First-principles data

monoclinic HfO2 (P21/c), Au on Hf's site, charge 0, spin 1/2, about C1 symmetry, nucleus: O with 3 Hf at 2.07 to 2.15 Å, 2.7 Å from the atom with the most spin
functional: DFT-HSE06
remark: this charge is never the stable one
smallest-magnitude principal value of the ¹⁷O hyperfine tensor: 0.60 MHz
principal component of A(¹⁷O) with the second-largest magnitude: 0.86 MHz
¹⁷O HFC principal value Aii (greatest in magnitude): -10.6 MHz
core correction A1c to the ¹⁷O Fermi-contact hyperfine coupling: 2.94 MHz

alpha-quartz SiO2, Va_O-Va_O pair, charge +1, spin 1/2, about C1 symmetry, nucleus: O with 2 Si at 1.61 to 1.64 Å, 1.64 Å from the atom with the most spin, the lower in isotropic coupling's size of 2 such
functional: DFT-HSE06
remark: this charge is never the stable one
smallest-magnitude principal value of the ¹⁷O hyperfine tensor: -8.75 MHz
principal component of A(¹⁷O) with the second-largest magnitude: -10.1 MHz
¹⁷O HFC principal value Aii (greatest in magnitude): -41.6 MHz
core correction A1c to the ¹⁷O Fermi-contact hyperfine coupling: 8.34 MHz